Computed values

crystal	symmetry	case	theory	remark	result
amorphous In-Ga-Zn oxide (In:Ga:Zn = 1:3:2)	-	O atom (neighbours Ga at 1.84 Å (which has 5 O), Ga at 1.85 Å (4 O), In at 2.21 Å (5 O)), defect-free, quenched sample 2, rearranged to a lower form, 1 eV broadening, energy scale calibrated to ZnO's measured peak	r2SCAN with half a core hole	such values missed their lab check; a learned potential made the glass	onset of the O K-edge absorption (where the cross-section reaches 0.25 Mb) 532.23 eV; centroid of the O K-edge absorption (over 528 to 548 eV) 539.23 eV; peak energy of the O K-edge absorption (1st of 4 peaks) 535.4 eV; peak energy of the O K-edge absorption (2nd of 4 peaks) 537.8 eV; peak energy of the O K-edge absorption (3rd of 4 peaks) 541.0 eV; peak energy of the O K-edge absorption (4th of 4 peaks) 546.1 eV
tetragonal Mo<sub>2</sub>N	No. 141	free-standing 0.79 nm thick (001) film, 12-atomic-layer-thick film	RPBE on rescaled r2SCAN geometries	not checked against measurements	excess energy over the bulk crystal (0 K) 0.266 eV/atom; excess energy per nominal surface area (0 K) 1.39 J/m²
a-SiO<sub>2</sub> with a surface OH coverage of 4.1 per nm²	-	reaction O-H* + HfCpCl3 → O-Hf(C5H5)Cl2* + HCl (HfCpCl3 = trichloro(cyclopentadienyl)hafnium) at a full inhibitor layer of (dimethylamino)trimethylsilane (bound by SiMe3(NMe2) + H* → SiC3H9* + C2H7N; 2.8 per nm²), less one molecule per cell,, in-plane cell area 1.45 nm², pressure of the gas 10 Pa	transition-state theory on optB88-vdW//r2SCAN+rVV10	not checked against measurements; one patch of a glass that a learned potential made; the slab has a lower form; with estimated vibrations	Arrhenius activation energy of the reaction from the adsorbed state (250 °C) 0.67 eV; log10 of the rate constant of the reaction from the adsorbed state in s⁻¹ (250 °C) 5.5; log10 of the reverse rate constant in s⁻¹ (250 °C) 10.0; Arrhenius activation energy of desorption of the gaseous product (250 °C) 0.17 eV; log10 of the rate constant of desorption of the gaseous product in s⁻¹ (250 °C) 12.9; log10 of the reaction probability per collision (250 °C) -4.0
reaction between adsorbed acetylacetonate and adsorbed atomic oxygen forming CH<sub>3</sub>C(O)CHC(CH<sub>2</sub>)O* and OH* on Cu(111)	-	acac: acetylacetonate	RPBE//rev-vdW-DF2	not checked against measurements	reaction energy (each species adsorbed separately) 0.36 eV
amorphous ternary oxide containing gallium and zinc in a mole ratio of 1 to 1	-	O atom (bonded to 2 Ga and 2 Zn; 3.07 Å from the defect) at an O vacancy (charge 0; the missing O was bonded to 1 Ga and 3 Zn; nearest metals Ga at 1.6 Å, Zn at 1.8 Å, Zn at 2.5 Å, Zn at 2.7 Å and Ga at 3.6 Å)	HSE06 on r2SCAN geometries	such values missed their lab check; a learned potential made the glass	quadrupole coupling C_Q of ¹⁷O 3.49 MHz
aqueous-phase scission of the silicon–oxygen bond in Si(OH)<sub>2</sub>F-OSi(OH)<sub>3</sub> (a molecular model for SiO<sub>2</sub>) by NH<sub>3</sub>	-	associative attack at 1 molar etchant, with 3 more water molecules included explicitly	PBE0-D3(BJ)/SMD//B3LYP-D4	this method missed its lab check	Gibbs energy barrier at 25 °C (largest rise from the reactants or any minimum reached first) 90.9 kJ/mol; log10 of the Eyring rate per bond in s⁻¹ (25 °C, 1 mol/L of etchant) -3.1
vacant O site in amorphous In–Ga–Zn oxide (In:Ga:Zn = 10:1:1)	-	site average	DD-PBE0	a learned potential made the glass; not checked against measurements; leaves out sites that trap nothing, so probably too deep for the whole film; some of its traps are shallow in r2SCAN, and may ionise in a larger cell	transition level below conduction band (+2/0) -0.22 eV; transition level below conduction band (+2/0, after any downhill hop at each charge) -0.41 eV; transition level below conduction band (+2/0, with both charges kept at one site) 0.03 eV
loss of one H atom from adsorbed AlH(CH<sub>3</sub>)<sub>2</sub>F to the surface, forming Al(CH<sub>3</sub>)<sub>2</sub>F* and H*, on Al-terminated Al<sub>3</sub>Ti(110)	-	-	optB88-vdW//rev-vdW-DF2	this method puts whole depositions too far uphill	reaction energy (each species adsorbed separately) 0.12 eV